* the reaction Ru(CH3)Cp(CO)2* → RuCp(CO)2* + CH3* on Ru(0001) precovered with 10.1 O per nm², 1.59 nm² cell: harmonic transition-state theory on RPBE//rev-vdW-DF2 (remark: any barrier to entering the layer is left out; may be too fast, as any rise to the separated fragments isn't counted) common logarithm of the reaction probability per surface collision from the gas phase at 300 °C, layer blocking not included -20.4